Simulation summary

| Formula | System | Theory | Remark | Intensity-weighted band center in the harmonic approximation [cm-1] |
|---|---|---|---|---|
| α-cristobalite SiO2(101) surface with 4.9 single silanol groups per nm² | band of the bend of OH bonded to Si (mixed with the Si-O stretch of OH bonded to Si; the higher in wavenumber of 2 such; 2 modes per cell) at the reacting site after the step Zn-O-H* + HfCl4 → Zn-O-HfCl3* + HCl (earlier: ZnMe2 binds at O-H and loses Me as CH4, then H2O replaces the grafted group's Me with OH, releasing CH4), 1.6 nm² surface cell | rev-vdW-DF2 | such values missed their lab check in r2SCAN+rVV10; the product may have lower forms | 953 |